Calculated properties

crystal; space group; case; method; remark; result
adsorbate-free GaN(10-10); -; reaction MoO2Cl2 → MoO2Cl* + Cl* (dissociative adsorption), 0.99 nm² cell; HSE06-D3(BJ)//r2SCAN+rVV10; "r2SCAN+rVV10 missed its lab check on barriers; a higher saddle may lie on the way; the saddle covers only a later part of the step; the saddle covers only part of the step; the saddle may be that of another motion"; reverse activation barrier E_a(rev) 0.32 eV
fluorine substituting for oxygen in amorphous InGaZnO4 with a low density of 5.24 g/cm³; -; mean over sites, Fermi level at the conduction band minimum, against ½F2 and ½O2; HSE06 (relaxed in HSE06); "a learned potential made the glass; not checked against measurements"; ΔE_f (charge +1) -0.66 eV
NH2NH* on Ir(211) at an acac precoverage of 1.6 nm⁻²; -; 1.82 nm² cell, acac: acetylacetonate; RPBE//rev-vdW-DF2; "the same calculation in rev-vdW-DF2 missed its lab check on clean surfaces; the layer rearranges into a higher form than its reference, and a lower one may exist; the layer has a lower arrangement that the search missed; the search may have missed a lower arrangement of the layer"; formation energy with NH3(g) and H2(g) as reference states 0.79 eV
clean Co(0001) surface; -; "surface Co atom (bonded to 9 Co, and to Br of the adsorbate; level with the adsorbate-free surface's top heavy atom; one of 6 alike) beside intact adsorbed HfBr4, coverage 1.19 per nm²"; PBEsol ΔSCF on r2SCAN+rVV10 geometries; "its lab check passed, but had no case like this; about the mean of a spin-split line"; Co 2p3/2 chemical shift referenced to the substrate's own Co 2p3/2 line -0.21 eV
SiI2OH* → SiIOH* + I* on the (110) surface of Mo5Si3; -; -; non-spin-polarized r2SCAN+rVV10//rev-vdW-DF2; "the same calculation in rev-vdW-DF2 missed its lab check; these minima needn't be the lowest"; "forward reaction barrier relative to the local minimum directly before the TS 0.328 eV; activation energy for the back reaction from the local minimum just after the saddle point 0.709 eV"
In-Ga-O in the amorphous phase (In:Ga at. ratio 2:1); -; O atom (neighbours Ga at 1.92 Å (which has 5 O), Ga at 1.94 Å (4 O), In at 2.06 Å (5 O)), defect-free, quenched sample 5, 1 eV broadening, energy scale calibrated to ZnO's measured peak; r2SCAN with a full core hole; "not checked against measurements; a learned potential made the glass"; "σ_peak (O K-edge absorption, 1st of 2 peaks) 1.23 Mb; O K-edge XAS intensity at the top of peak 2 of 2 (as a cross section) 0.88 Mb"
reaction SiHCl3* → SiCl3* + H* on Ru/Si-terminated CsCl-type RuSi(110) precovered with 7.2 Cl per nm²; -; 0.97 nm² cell; optB88-vdW//rev-vdW-DF2; "the same calculation in rev-vdW-DF2 missed its lab check on clean surfaces' barriers; the layer rearranges into a higher form than its reference, and a lower one may exist; a lower path may have been missed; DFT didn't follow the whole path"; "reaction barrier measured from the adsorbed reactant 1.24 eV; transition-state level on the energy profile, with the gas-phase reactant as zero 0.72 eV"
tantalum phosphide; I41md, #109; isolated 1.83 nm thick (100) slab, 11 atomic layers, 300 K, current along [010]; PBEsol on rescaled r2SCAN geometries; "not checked against measurements; functionals differ widely on its moments"; "ballistic conductance per unit width 4.76 G₀/nm; specific ballistic conductance G_b/A 0.203 ×10¹⁵ S/m²; (G_bal/A)/(G_bal/A)_bulk 3.98; σ/σ_bulk in the constant relaxation time approximation with τ = τ_bulk 2.04"
C2H6 adsorbed on Si(100)-(2×1), with one NH2 and one H on each dimer, and every NH2 on the same side of the row; -; coverage 0.85 per nm², intact; RPBE-D3//r2SCAN+rVV10; not checked against measurements; E_slab+ads − E_slab − E_ads,free -0.23 eV
α-aluminium oxide; R-3c, #167; N replacing O adjacent to F replacing O, charge +1, spin 1/2, about C1 symmetry, nucleus: Al with 4 O at 1.78 to 1.94 Å and 1 N at 1.88 Å, 1.88 Å from the atom with the most spin; HSE; -; "aluminum-27 nuclear quadrupole coupling eQV_zz/h 7.85 MHz; EFG asymmetry (V_xx − V_yy)/V_zz 0.88; net unpaired spin inside the atomic Voronoi polyhedron 0.000 electrons; l = 0 projected spin population in the atom's PAW sphere -0.003 electrons; net p-electron spin within the atom's projector augmented-wave sphere -0.004 electrons; d-projected spin magnetization within the atom's PAW sphere 0.002 electrons"
zinc-blende gallium(III) arsenide; -; W replacing Ga, charge 0, spin 1/2, about D2d symmetry, nucleus: Ga with 4 As at 2.45 to 2.47 Å, 4.02 Å from the atom with the most spin, mean of 8 alike; HSE; "the ground state is unsure; the isotropic part lacks core polarization"; "⁶⁹Ga principal hyperfine coupling constant (smallest in magnitude) 12.6 MHz; intermediate-magnitude principal value of the ⁶⁹Ga hyperfine tensor 13.1 MHz; principal value of A(⁶⁹Ga) with the greatest magnitude 17.0 MHz"
the aqueous cleavage of the Si-N bond of Si(OH)2-NH in the ring Si(OH)2NH(SiH2NH) (a cluster model of silicon nitride) by HF; -; 3 further explicit waters, etchant at 1 mol/L, direct path with no adduct; DLPNO-CCSD(T)/CBS//B3LYP-D4 plus ωB97M-V/SMD solvation; "this method missed its lab check; the change with temperature is unreliable; ωB97M-V's Si-N barriers are far below those from measured etch rates"; per-bond log10 TST rate (rate in s⁻¹) for 1 M etchant at T = 80 °C 7.2
α-cristobalite SiO2(101) with 4.9 single silanols per nm²; -; "band of the rock of CH3 bonded to N (the highest in wavenumber of 3 such; 3 modes per cell) at the reacting site after the step O-SiMe3* + Sn(NMe2)4 → O-Sn(NMe2)3* + SiMe3(NMe2) (earlier: SiMe3(NMe2) binds at O-H and loses NMe2 as HNMe2), 1.6 nm² cell"; rev-vdW-DF2; "not checked against measurements; the product may have lower forms"; infrared band strength per cell for out-of-plane polarisation 4.9 km/mol
bond-breaking step N2H4* → NH2NH* + H* on oxygen-precovered ruthenium (10-15), 8.9 O nm⁻²; -; 1.35 nm² cell; rev-vdW-DF2; "this method missed its lab check on clean surfaces' barriers; the layer rearranges into a higher form than its reference, and a lower one may exist; the search may have missed a lower arrangement of the layer; any barrier to entering the layer is left out"; transition-state level on the energy profile, with the gas-phase reactant as zero -0.83 eV
polar orthorhombic (Pca21) HfO2 with Y on 12.5% of the cation sites and compensating vacancies on 3.12% of the O sites; -; (001) film at -2% biaxial strain, one quasi-random Hf28Y4O62 cell, uniform polarization reversal through the tetragonal structure; GGA-PBEsol; not checked against measurements; "polarization switching barrier 37.7 meV per formula unit; ΔE(reversed − initial), same dopant site occupancy 34.5 meV per formula unit; ferroelectric polarization P_s along c, half of the total reversal 2P_s 41.2 μC cm⁻²"
tin; I41/amd, #141; white-tin-type structure, in tension along [001], other stresses relaxed; r²SCAN; past the first instability in r2SCAN; energy relative to the unstrained structure at 20% tensile strain 102.6 meV atom⁻¹
protonolysis reaction Ta(NH2)Cl4(g) + NH3(g) → Ta(NH2)2Cl3(g) + HCl(g); -; -; transition-state theory with Eckart tunneling on r2SCAN-D4//ωB97X-D3(BJ); the same calculation in ωB97M-V missed its lab check on rates; "log₁₀ of the second-order rate constant (cm³ molecule⁻¹ s⁻¹) in the infinite-pressure limit at 100 °C -20.0; log₁₀ of the second-order rate constant (cm³ molecule⁻¹ s⁻¹) in the infinite-pressure limit at 200 °C -18.5; log₁₀ of the second-order rate constant (cm³ molecule⁻¹ s⁻¹) in the infinite-pressure limit at 300 °C -17.6; log₁₀ of the second-order rate constant (cm³ molecule⁻¹ s⁻¹) in the infinite-pressure limit at 400 °C -16.8"
clean (100) surface of NiO; -; etch step CH2F2(g) → CH2F (on 1 Ni and 1 O) + F (on 1 Ni) (CH2F2 breaking its C-F bond), 1.38 nm² cell; transition-state theory on RPBE//r2SCAN+rVV10; "not checked against measurements; a lower path may exist; no Hubbard U"; "log10 of the reaction rate per free site (s⁻¹) from the gas at 1 Torr and 25 °C -38.8; log10 of the reaction rate per free site (s⁻¹) from the gas at 1 Torr and 250 °C -21.3; log10 of the reaction rate per free site (s⁻¹) from the gas at 1 Torr and 600 °C -11.7"
gas-phase electron-impact dissociative ionization of BCl2(hmds) to BCl2⁺ + hmds, with 2 electrons outgoing; -; hmds: bis(trimethylsilyl)amido; r2SCAN-D4//ωB97X-D3(BJ); not checked against measurements; thermochemical threshold at 0 K 12.69 eV
silicon carbide; P63mc, #186; substitutional O on the Si site at the (5,3) triple Shockley stacking fault on the (0001) plane, 4H polytype, Zhdanov numbers counted towards the Si face, charge 0; r2SCAN (VASP); -; relaxation volume Ω_rel in the bulk-like region distant from the fault -0.1 Å^3
bixbyite indium sesquioxide; -; Te replacing O, net spin 1 μB at charge +3 and 0 μB at charge +2, in a metastable form at charge +2; HSE; "it has rearranged away from the named sites; one charge is never the lowest (negative U); the host also self-traps holes; such values missed their lab check"; luminescence band width at 0 K for capture of a hole by the defect with charge +2 0.39 eV
hydroxylated monoclinic ZrO2(-111), with 4.5 bridging OH per nm²; -; "C atom (in C9H17N2O3Zr; bonded to 3 H and N; one of 3 alike) of the adsorbed product of the step O-Zr(C5H5)(NMe2)2* + O3 → O-Zr(C5H5)(NMe2)(NMeCH2-OOOH)* (earlier: ZrCp(NMe2)3 binds at O-H and loses NMe2 as HNMe2), coverage 0.75 per nm²"; HSE06 ΔSCF on r2SCAN+rVV10 geometries; "its lab check passed, but had no case like this; the product may have lower forms"; C 1s core ionization energy (relative to the vacuum level of the surface with no adsorbate, calibrated using one experimental peak) 289.98 eV
half-reaction [PtCl2(OH)2(H2O)2](aq) + 2 e⁻ ⇌ [PtCl2(OH)2]²⁻(aq) + 2 H2O; -; -; ωB97M-V/SMD//B3LYP-D4 with no outer waters and a literature proton hydration energy; "this method missed its lab check; the method's mean absolute error on like measurements is 0.49 V"; E° vs SHE 0.86 V
Sr-Ti co-doped h-BN-like GaN (4.17% Sr, 4.17% Ti of cation sites), constrained to be planar; -; stress-free, one quasi-random Ga44Sr2Ti2N48 cell; LDA; not checked against measurements; E − E_wz 430.1 meV per formula unit